Calculated properties

MACE-MPA-0 (machine-learned potential) gives Zr$_4$AgGa (space group I422, no. 97) (ε = -2.4% along [100], all other strain components zero) an energy relative to the unstrained cell of 3.971 meV/atom and a uniaxial stress, positive in tension of -2.520 GPa.
r2SCAN+D3(BJ) predicts that HfSSe (space group P3m1, no. 156) (external pressure of 6 GPa) has a lattice constant a of 3.604 Å, a lattice constant c of 22.49 Å, a density of 7.602 g/cm³, a mean distance to the nearest neighbour of 2.559 Å, a shortest distance from S to its first shell of neighbours of 2.507 Å and a longest distance from S to its first shell of neighbours of 2.520 Å.
HSE06 gives Ga$_5$AlN$_4$Sb$_2$ (space group Pmm2, no. 25) a calculated band gap of 0.0 eV.
MS-PBEl gives C40 niobium disilicide a density of states within about 0.2 eV of the Fermi level of 0.371 states/eV per atom.
HSE06 gives VTi$_3$C$_2$Si$_2$ (space group Pmm2, no. 25) a formation energy of -0.4 eV/atom.
r2SCAN predicts that MgZnO2 (space group P-4m2) has a lattice constant a of 3.239 Å, a lattice constant c of 4.503 Å, a density of 4.277 g/cm³, a mean distance to the nearest neighbour of 1.967 Å, a shortest distance from Mg to its first shell of neighbours of 1.962 Å and a longest distance from Mg to its first shell of neighbours of 1.962 Å.
HSE06 predicts that chromium tetraboride (space group Immm, no. 71) (+1.6% [100] uniaxial strain) (remark: without LO-TO splitting) has a highest zone-center phonon of 992 cm-1.
r2SCAN predicts that SnS2 (space group Pbca) has a lowest optical phonon at the zone centre (negative if imaginary) of 47.01 cm⁻¹.
HSE06 gives NaSe (space group R3m) a volume of 26 Å³/atom.
r2SCAN predicts that Au$_5$In (space group P-6m2, no. 187) has a formation energy of 0.0 eV/atom.
PBEsol predicts that MgLu$_2$GeO$_6$ (space group R3, no. 146) (-1.2% (0001) biaxial strain) has a lowest optical phonon at the zone centre (negative if imaginary) of 126.0 cm⁻¹, a mean electronic relative permittivity of 4.162, a long-wavelength refractive index (mean over directions) of 2.040 and a birefringence (extraordinary less ordinary index) of -0.037.
MACE-MPA-0 (machine-learned potential) predicts that InGa$_2$AuAs$_4$ (space group Pmm2, no. 25) has a volume of 26 Å³/atom.
GAM predicts that Hg3ZnSe4 (space group I-42m) has a lowest optical phonon at the zone centre (negative if imaginary) of 24.49 cm⁻¹.
PBEsol predicts that ordered Sn$_{0.5}$Si$_{0.5}$O$_2$ (space group Cmmm, no. 65) (external pressure of 5 GPa) has a lowest optical phonon at the zone centre (negative if imaginary) of 120.8 cm⁻¹, a mean lattice thermal conductivity at 300 K of 35.49 W/(m K) and a mean lattice thermal conductivity at 300 K with a single isotope of each element of 37.02 W/(m K).
r2SCAN+D3(BJ) predicts that CSbO$_3$ (space group R-3m, no. 166) (lattice fixed to that of CBiO$_3$) has a calculated band gap of 1.9 eV.
PBEsol gives NaSr$_2$InBr$_6$ (space group R3, no. 146) a formation energy of -1.8 eV/atom.
PET-OMAD-S (machine-learned potential) gives MgCuP (space group P-62m, no. 189) (remark: without LO-TO splitting) a highest zone-center phonon of 359 cm-1.
PET-OMAD-S (machine-learned potential) predicts that ScInS$_2$ (space group R3m, no. 160) has a bulk modulus of 50 GPa.
HSE06 gives Cd4SSe2Te (space group P-4m2) (at 6 GPa) a lowest optical phonon at the zone centre (negative if imaginary) of 18.83 cm⁻¹.
PBEsol predicts that Mg3TiIr4 (space group P4/mmm) has a resistivity at 300 K of 5 μΩ cm.
HSE06 gives MgCd$_3$SeTe$_2$S (space group Pm, no. 6) a calculated band gap of 1.2 eV.
PET-MAD-S 1.6 (machine-learned potential) gives GaSiP (space group R3m) a volume of 20 Å³/atom.
PET-OMAD-S (machine-learned potential) gives Ge$_2$SiN$_4$ (space group Imma, no. 74) (-2.25% (001) biaxial strain) a mean lattice thermal conductivity at 300 K of 65.70 W/(m K) and a mean lattice thermal conductivity at 300 K with a single isotope of each element of 72.17 W/(m K).
r2SCAN+D3(BJ)-ATM gives SrSiTeO$_6$ (space group P-6c2, no. 188) a lowest optical phonon at the zone centre (negative if imaginary) of 66.07 cm⁻¹, a mean electronic relative permittivity of 3.139, a long-wavelength refractive index (mean over directions) of 1.772 and a birefringence (extraordinary less ordinary index) of -0.134.